Calculated properties

- alpha-CO (P2_13, cubic): optPBE-vdW C11 4.94 GPa, C12 4.73 GPa, C44 3.06 GPa [experiment: C11 2.41 GPa (α, 61 K, ultrasonic), C12 1.44 GPa (α, 61 K, ultrasonic)]
- AgC6F5 (Cmcm), +1.12% shear strain between [001] and [100]: GW (G₀W₀@r2SCAN) calculated band gap E_g 5.00 eV
- WIrNi4 (F-43m, cubic), (001) biaxial strain, ε = -0.5%: DFT (r2SCAN) volume per atom 11.6 Å³ per atom
- Mo5Ni4 (I4/mmm, tetragonal), under uniaxial strain of +1% in the [110] direction: DFT (r2SCAN) calculated band gap E_g 0.00 eV